DFT results

1. B4 Cu2 Mo1 (Immm): DFT (r2SCAN) V/N 9 Å3/atom